Computed values

## amorphous-phase InGaZnO4, Zn atom (bonded to 4 O; 3.99 Å from the defect) at interstitial H (charge -1; as a hydroxyl; nearest metals Zn at 2.4 Å, Ga at 2.4 Å, Zn at 2.5 Å, In at 2.7 Å and In at 2.8 Å)
DFT-r2SCAN results
remark: not checked against measurements; a learned potential made the glass; metals trap two of the electrons, and in HSE06 such forms are almost never as stable as charge +1; without the cell's charged background, about 0.2 eV higher per unit of positive charge; with the core hole its sign may differ
Zn 1s binding energy shift in the initial-state approximation, relative to the Zn mean in the pristine film: -0.22 eV
Zn 1s binding energy shift in the initial-state approximation, relative to the same atom without the defect: -0.12 eV